Simulation summary

- MoWSe4 in Pm, no. 6: r2SCAN+rVV10 volume 20.7 Å^3/atom
- Zn3(BO3)2 in R3c, F on O's site: the study of a defect in HSE06 (on r2SCAN's structures) HSE06 dopant donor ionization energy E_C − E_D 0.18 eV, E_A − E_VBM of the defect (HSE06) 4.43 eV, ionisation energy of the defect's deepest level with respect to the nearer band edge (HSE06) 0.18 eV
- Sn2Ir2Sb(0001) slab in P6_3/mmc, no. 194, sites: 1: RPA, on RPBE's structures RPA adsorption energy of H -0.09 eV, RPA adsorption energy of S -0.62 eV, RPA adsorption energy difference ΔE_H* − ΔE_S* 0.53 eV
- Mn2CoO6 in P-31m, no. 162: r2SCAN+U+rVV10 site magnetic moment (max.) 2.68 μ_B, magnetic polarization J 0.88 T, min(E_non-FM) − E_FM 1 meV per magnetic atom
- Ga2CuAgO4 in P-6m2, no. 187: r2SCAN formation enthalpy -1.46 eV atom⁻¹
- InAs in P4_2/mnm, no. 136: HSE06 calculated minimum direct band gap 0.48 eV, calculated energy gap including spin-orbit interaction 0.36 eV [lab value: InAs (F-43m): band gap = 0.35 eV (300 K); InAs (sphalerite, F-43m): band gap = 0.36 eV (at Γ)]
- AgY5Lu6O18 in P-1, no. 2: r2SCAN ρ_calc 7.28 g/cm³, E_hull (compound itself excluded from the hull) 118 meV/atom, cohesive energy of the solid 6.80 eV atom⁻¹
- NiMgGe3O8 in R-3m, no. 166: r2SCAN calculated bandgap 3.36 eV
- La3CSb(110) slab in Cmmm, no. 65: r2SCAN workfunction 2.87 eV
- Ti6C2N in P42/mnm, neutral N vacancy: r2SCAN total magnetic moment change ΔM upon vacancy formation 0.00 μ_B
- TeO2 in C2/c, no. 15: r2SCAN+rVV10 (remark: with most of the surface rearranged) Wulff-averaged surface energy 0.43 J m⁻², largest {hkl} Wulff area fraction 26 %, degree of flatness of the equilibrium particle shape 1.07, crystal elongation from the Wulff construction 1.27, equilibrium morphology sphericity 0.92, formation energy of a 5 nm nanoparticle -1.029 eV atom⁻¹
- W2Si in I4/mcm, no. 140: r2SCAN formation enthalpy -0.13 eV atom⁻¹